Computed values

Formula & Symmetry & Method & Lowest direct band-to-band transition energy minus band gap in DD-r2SCANH [eV] \\
\hline
Al4 O12 Sr7 Te1 & P4/mmm, No. 123 & DD-r2SCANH with spin-orbit coupling & 0.12 \\
GeSi35C36 & P3m1 & DD-r2SCANH with spin-orbit coupling & 2.12 \\
B2 Be1 O4 & R-3, No. 148 & DD-r2SCANH & 0.00 \\
In1 S1 & Pbca, No. 61 & DD-r2SCANH with spin-orbit coupling & 0.00 \\
K2CuGaAs2 & Ibam & DD-r2SCANH with spin-orbit coupling & 0.17 \\
Ca4 O5 Pb1 & I4/m, No. 87 & DD-r2SCANH with spin-orbit coupling & 0.00 \\
Ge1 K3 Te3 & C2/c, No. 15 & DD-r2SCANH with spin-orbit coupling & 0.02 \\
Hf1 O8 Ta2 Zn1 & C2/c, No. 15 & DD-r2SCANH with spin-orbit coupling & 0.18 \\